Within PBEsol+DMFT, rhombohedral Zr2IrCo in No. 166 ([110]–[001] shear strain: +0.75%) is found to have a long-time d-shell moment in the paramagnet (maximum over sites) of 0.722 μ_B, a largest equal-time local magnetic moment of any d shell of 1.525 μ_B and a mass enhancement m*/m of 1.711. Within PBEsol+DMFT, Co2Ni7 in P-31m is found to have a long-time d-shell moment in the paramagnet (maximum over sites) of 1.073 μ_B, a largest equal-time local magnetic moment of any d shell of 1.690 μ_B and a mass enhancement m*/m of 2.354. Within PBEsol+DMFT, orthorhombic IrCo3Ni in No. 44 is found to have a long-time d-shell moment in the paramagnet (maximum over sites) of 0.853 μ_B, a largest equal-time local magnetic moment of any d shell of 1.633 μ_B and a mass enhancement m*/m of 1.982. LiNbIrAl in F-43m was studied in PBEsol+DMFT, where its long-time d-shell moment in the paramagnet (maximum over sites) equals 0.031 μ_B and its largest equal-time local magnetic moment of any d shell equals 1.723 μ_B. Within PBEsol+DMFT, orthorhombic TiTe2 in No. 64 is found to have a long-time d-shell moment in the paramagnet (maximum over sites) of 0.130 μ_B, a largest equal-time local magnetic moment of any d shell of 1.538 μ_B and a mass enhancement m*/m of 1.155. Within PBEsol+DMFT, orthorhombic CrMoAs2 in No. 26 is found to have a long-time d-shell moment in the paramagnet (maximum over sites) of 1.072 μ_B, a largest equal-time local magnetic moment of any d shell of 2.260 μ_B and a mass enhancement m*/m of 1.760. Within PBEsol+DMFT, TcF6 in R-3 is found to have a long-time d-shell moment in the paramagnet (maximum over sites) of 0.868 μ_B and a largest equal-time local magnetic moment of any d shell of 1.648 μ_B. Within PBEsol+DMFT, monoclinic Mn3Fe2Co2 in No. 8 is found to have a long-time d-shell moment in the paramagnet (maximum over sites) of 1.734 μ_B and a largest equal-time local magnetic moment of any d shell of 2.503 μ_B.